Simulation summary

Boltzmann equation in r²SCAN+rVV10 predicts that Y5AuTe4 [I4/m] has a relative coherence contribution to the lattice thermal conductivity at 300 K (BTE, r2SCAN) of 2.73 % and a r2SCAN BTE mode-averaged phonon linewidth normalized by frequency at 300 K of 0.94 %.